DFT results

monoclinic zirconia in P2_1/c, F_i–Ga_Zr center, charge -1, spin 1/2, about C1 symmetry, nucleus: Zr with 8 O at 2.05 to 2.36 Å, 2.22 Å from the atom with the most spin by r2SCAN on HSE06 geometries (remark: this charge is never the stable one) → quadrupole coupling eQVzz/h of ⁹¹Zr 23.2 MHz, net spin on the atom (in its Voronoi cell) -0.014 electrons